Simulation summary

| compound | symmetry | case | functional | result |
|---|---|---|---|---|
| ScRhZn2 | I4/mmm | on the lattice of ScRhCu2 | DFT-PBEsol | product of resistivity and electron mean free path in the ab plane 11.27 10⁻¹⁶ Ω m²; out-of-plane (c-axis) ρλ product 17.08 10⁻¹⁶ Ω m² |
| SrNiMnZn | R3m | - | DFT-HSE06 | lowest optical-branch frequency at the BZ center (negative for an imaginary mode) 69.03 cm⁻¹ |
| In₂Bi | P6₃/mmc, No. 194 | - | TM | volume per atom 27.3 Å^3/atom |
| TiNbGe₂As₂ | P4mm, No. 99 | - | DFT-HSE06 | average DOS within approximately ±0.4 eV of the Fermi level 0.233 states/eV per atom |